When SnPbGe2CSi3 (Pm) is calculated with DFT (LDA) (remark: doubtful: the cell and its end members may not have kept one structure), the energy of mixing from SnPbGe3Si3 and SnPbC3Si3 in the Pm structure is 97.93 meV/atom.